First-principles data

| Formula | Space group | Case | Functional | Remark | Result | experimental value |
|---|---|---|---|---|---|---|
| Mg4Zr4CuPd7 | Cm | - | GGA-PBEsol | - | volume per atom 17 Å^3/atom | - |
| ordered Co3Al2.5Ga1.5 | Pm | Pm order with 50% unlike pairs | PET-OMat-S (machine-learned potential) | - | volume per atom 13 Å^3/atom | - |
| cubic Laves phase lanthanum dialuminide | Fd-3m | - | SevenNet-l3i5 (machine-learned potential) | - | G_Hill 14.86 GPa; VRH Young's modulus 41.40 GPa; single-crystal elastic constant C11 100.6 GPa; single-crystal elastic constant C12 46.36 GPa; single-crystal elastic constant C44 9.71 GPa; ν (Hill average) 0.393 | C11 144 GPa |
| ordered EuS0.5Te0.5 | P4/mmm | - | r2SCAN meta-GGA | - | density of electronic states g(E) within roughly 0.2 eV on either side of the Fermi level 1.703 states/eV per atom; mean Fermi speed 0.443 10⁵ m/s; spin polarization ratio near the Fermi energy 99.03 %; max. atomic spin moment ms 6.551 μ_B | - |
| Pd2CuIn4 | C2/m | at 1 GPa | GGA-PBEsol | - | volume per atom 19 Å^3/atom | - |
| Cd5Mg2Se2Te5 | R3m | - | r2SCAN meta-GGA | - | volume per atom 33 Å^3/atom | - |
| CoAg | R-3m | at 4 GPa | GGA-PBEsol | - | magnetic moment per atom 0.8 Bohr magnetons per atom | - |
| C10H9BrN2O | P-1 | - | HSE06+D3 | - | volume per atom 10 Å^3/atom | - |
| Mg4SiGeO8 | F-43m | +0.75% biaxial strain in the (001) plane | HSE06 hybrid DFT | - | volume per atom 10 Å^3/atom | - |
| CsCl-type cobalt monosilicide | - | +1.6% uniaxial strain along [001], other dimensions held | PBEsol+DMFT | - | max. long-lived d moment (PM state) 0.274 μ_B; maximum short-time (τ = 0) d-shell moment 1.321 μ_B; m*/m_band 1.478 | - |
| ZrNb2CrC4 | R3m | - | GGA-PBEsol | - | density of electronic states g(E) within roughly 0.2 eV on either side of the Fermi level 0.461 states/eV per atom; spin polarization ratio near the Fermi energy 24.85 %; max. atomic spin moment ms 1.608 μ_B | - |
| IrAg7 | Fm-3m | on the lattice of IrPd7 | HSE06 hybrid DFT | - | calculated energy gap 0.0 eV | - |
| Cs2InCrBr6 | Fm-3m | - | DFT-LDA | not the ground state | average electron effective mass 0.37 m_0 | - |
| NiAg2Mn2O6 | R3 | - | r2SCAN meta-GGA | - | max. atomic spin moment ms 2.839 μ_B | - |
| PdCo2PtGe2 | Amm2 | at 4.5 GPa | HSE12s | - | density of electronic states g(E) within roughly 0.4 eV on either side of the Fermi level 0.236 states/eV per atom; max. atomic spin moment ms 1.884 μ_B | - |
| Zn3Cd3SSe5 | P3m1 | - | SCAN | doubtful: it includes the strain energy of another functional's geometry | heat of formation -0.7 eV atom⁻¹ | - |